DFT results

With r2SCAN+U+rVV10, we obtain for VCl2F2 (space group P2/c, No. 13) a ⟨q_Bader⟩(V) of 2.15 e, a ⟨q_Bader⟩(Cl) of -0.40 e and a ⟨q_Bader⟩(F) of -0.67 e.

With r²SCAN, we obtain for Ta3Al3C (tantalum aluminum carbide) (space group Fd-3m, No. 227) a ⟨q_Bader⟩(Ta) of 0.82 e, a ⟨q_Bader⟩(Al) of -0.16 e and a ⟨q_Bader⟩(C) of -2.00 e.